First-principles data

| formula | symmetry | system | theory | remark | result |
|---|---|---|---|---|---|
| Sc4SbTe2S2 | C2/m, #12 | - | r2SCAN+SOC | - | density of states N(E) averaged over approximately E_F ± 0.4 eV 0.334 states/eV per atom |
| Zr12PdIn3 | P4/mmm, #123 | Ti incorporated on the Zr sublattice (site 3 of 5), 8.33% Ti | r2SCAN | - | density of states N(E) averaged over approximately E_F ± 0.4 eV 1.007 states/eV per atom |
| WIrRh2 | Amm2, #38 | Nb incorporated on the W sublattice (site 2 of 2), 1 in 8 | r2SCAN | - | density of states N(E) averaged over approximately E_F ± 0.4 eV 0.621 states/eV per atom |
| TaNb3W2C3 | P3m1, #156 | neutral missing Nb atom (site 3 of 3), 36-atom cell | r2SCAN | - | density of states N(E) averaged over approximately E_F ± 0.4 eV 0.432 states/eV per atom |
| ordered Sn0.5Ge0.4Si0.1 | Cm, #8 | - | MS1 | - | density of states N(E) averaged over approximately E_F ± 0.4 eV 0.063 states/eV per atom |
| La2Ni3IrSn4 | C222 | Al substituting for Sn (site 2 of 3), 1 in 12 | r2SCAN | - | density of states N(E) averaged over approximately E_F ± 0.4 eV 0.617 states/eV per atom |
| W2Sn2Te5S3 | P1, #1 | - | rVV10 | - | density of states N(E) averaged over approximately E_F ± 0.4 eV 0.507 states/eV per atom; VRH shear modulus G 10.16 GPa; aggregate Young's modulus Y (VRH) 27.09 GPa; maximum zone-centre vibrational frequency of the computational cell 325.6 1/cm; excess enthalpy over a mechanical mixture of Cm WSnTe4 and Cm WSnS4 -10.27 meV/atom; Poisson's ratio (Voigt–Reuss–Hill average) 0.333 |
| Zr6Bi2As | P31m, #157 | Sb incorporated on the Bi sublattice, 1 in 6 | LDA | - | density of states N(E) averaged over approximately E_F ± 0.4 eV 0.860 states/eV per atom |
| Ba2MgRuO6 | Fm-3m, #225 | - | r2SCAN-L | not the ground state | density of states N(E) averaged over approximately E_F ± 0.4 eV 0.351 states/eV per atom; spin polarisation near the Fermi level 86.95 %; largest local spin magnetic moment μ_spin 1.274 Bohr magnetons |
| MnCo2Ge | Fm-3m, #225 | As incorporated on the Co sublattice, 12.5% As | r2SCAN | - | density of states N(E) averaged over approximately E_F ± 0.4 eV 0.355 states/eV per atom; spin polarisation near the Fermi level 19.72 %; total spin moment m_s of the cell 22.78 Bohr magnetons; largest local spin magnetic moment μ_spin 3.521 Bohr magnetons |
| Sr6AgIn | C2/m, #12 | - | r2SCAN+D3(BJ) | - | density of states N(E) averaged over approximately E_F ± 0.4 eV 0.914 states/eV per atom |
| Mg5Al9 | R-3m, #166 | neutral missing Al atom (site 3 of 3), 56-atom cell | HSE06 | - | density of states N(E) averaged over approximately E_F ± 0.4 eV 0.360 states/eV per atom |
| YIr3Al2 | P6/mmm | - | LDA | - | density of states N(E) averaged over approximately E_F ± 0.4 eV 0.607 states/eV per atom |
| Hf2ZrCo2Si3 | Cmcm, #63 | neutral missing Si atom (next to 2 Co, 4 Hf and 3 Zr), 48-atom cell | PBEsol | - | density of states N(E) averaged over approximately E_F ± 0.4 eV 0.757 states/eV per atom |
| Nb4AlC3 | P63/mmc | - | TASK | - | density of states N(E) averaged over approximately E_F ± 0.4 eV 0.290 states/eV per atom |
| Sn3Si5C6Ge2 | R3m, #160 | N incorporated on the C sublattice (site 3 of 6), 16.7% N | v2-sregTM | - | density of states N(E) averaged over approximately E_F ± 0.4 eV 0.212 states/eV per atom |
| YCr2O6 | P-31m | Ni substituting for Cr, 1 in 6 | HSE06 | - | density of states N(E) averaged over approximately E_F ± 0.4 eV 0.111 states/eV per atom; spin polarisation near the Fermi level 100 %; total spin moment m_s of the cell 7 Bohr magnetons; largest local spin magnetic moment μ_spin 1.595 Bohr magnetons |
| Mg3Pt3Al2 | P63/mcm | In substituting for Al, 1 in 8 | optB88-vdW | - | density of states N(E) averaged over approximately E_F ± 0.4 eV 0.356 states/eV per atom |
| La3Ni8Au | Cm, #8 | - | r2SCAN | - | density of states N(E) averaged over approximately E_F ± 0.4 eV 0.616 states/eV per atom |
| Ca2Pt3AuGe4 | P-4m2, #115 | neutral Au self-interstitial, 30-atom cell | HSEsol | - | density of states N(E) averaged over approximately E_F ± 0.4 eV 0.327 states/eV per atom |
| HfPtPd2 | P4/mmm, #123 | neutral missing Hf atom, 32-atom cell | optPBE-vdW | - | density of states N(E) averaged over approximately E_F ± 0.4 eV 0.495 states/eV per atom |
| NbPtS2Se2 | Cm, #8 | - | HSE06+D3(BJ) | - | density of states N(E) averaged over approximately E_F ± 0.4 eV 0.372 states/eV per atom |
| Sc2Ir3In2 | Cm, #8 | - | HISS | - | density of states N(E) averaged over approximately E_F ± 0.4 eV 0.456 states/eV per atom |
| Fe3Al | Fm-3m | Ag substituting for Al, 12.5% Ag | HSE06 | - | density of states N(E) averaged over approximately E_F ± 0.4 eV 0.376 states/eV per atom; spin polarisation near the Fermi level -34.45 %; total spin moment m_s of the cell 64.75 Bohr magnetons; largest local spin magnetic moment μ_spin 2.971 Bohr magnetons |
| Zr3Ti5PN7 | P1, #1 | close pair | r2SCAN | - | density of states N(E) averaged over approximately E_F ± 0.4 eV 0.434 states/eV per atom |
| Au3Cu | Pm-3m, #221 | Mo incorporated on the Au sublattice, 1 in 24 | r2SCAN | doubtful | density of states N(E) averaged over approximately E_F ± 0.4 eV 0.321 states/eV per atom; total spin moment m_s of the cell 3.288 Bohr magnetons; largest local spin magnetic moment μ_spin 2.401 Bohr magnetons |
| Sc6P2As3Sb | C2/m, #12 | - | HISS+SOC | - | density of states N(E) averaged over approximately E_F ± 0.4 eV 0.075 states/eV per atom |
| TaNb2Ge6 | C222, #21 | - | r2SCAN+SOC | - | density of states N(E) averaged over approximately E_F ± 0.4 eV 0.324 states/eV per atom |
| CaYAgCu | F-43m, #216 | neutral Ag-on-Ca antisite, 32-atom cell | r2SCAN | - | density of states N(E) averaged over approximately E_F ± 0.4 eV 0.681 states/eV per atom |
| TaRuPd2 | P4/mmm, #123 | Mn incorporated on the Ru sublattice, 1 in 8 | PBEsol | - | density of states N(E) averaged over approximately E_F ± 0.4 eV 0.611 states/eV per atom; spin polarisation near the Fermi level -8.63 %; total spin moment m_s of the cell 3.53 Bohr magnetons; largest local spin magnetic moment μ_spin 2.993 Bohr magnetons |
| GaB3N2P2 | Cm, #8 | Si incorporated on the Ga sublattice (3-fold site), 1 in 4 | HSE06+D3(BJ) | - | density of states N(E) averaged over approximately E_F ± 0.4 eV 0.100 states/eV per atom |
| Nb2MoAlC2 | P3m1, #156 | neutral missing Al atom (next to 6 Al, 3 Mo and 3 Nb), 48-atom cell | PBEsol | - | density of states N(E) averaged over approximately E_F ± 0.4 eV 0.435 states/eV per atom |